Simulation summary

[r2SCAN] Li7V5S12 in P-1: crystal density = 2.98 g/cm3, E_hull (compound itself excluded from the hull) = 20 meV atom⁻¹, cohesive energy (E_coh) = 4.22 eV atom⁻¹
[r2SCAN+U] MgV3Si2O8 in Cmcm, (130)-oriented surface: specific surface energy = 1.9 J/m2
[HSE06] RbLaReTcO6 in C2/m: highest magnetic moment on any atom = 1.48 μB, saturation magnetisation μ_0M_s = 0.00 T, min(E_non-FM) − EFM = -389 meV per magnetic atom
[r2SCAN] BiAuO2 in P21/m (remark: with spin-orbit coupling): E_hull (compound itself excluded from the hull) = 66 meV atom⁻¹
[r2SCAN+U] Ni6FeO7 in P63/mmc (remark: not an altermagnet): spin polarisation of the current along its most favourable direction = 0.00 %, maximum altermagnetic splitting ΔE_max = 0.00 eV, avg. altermagnetic splitting ΔE_avg = 0.000 eV
[r2SCAN+rVV10] RuNF2 in P-1: mean atomic volume = 12 A^3/atom
[r2SCAN] Cr3SiTe4 in Cmmm, spin-unpolarized: formation enthalpy = 0.3 eV atom⁻¹
[r2SCAN] Cu2Hf2O5 in C2/c: magnetic moment = 0.0 μB/atom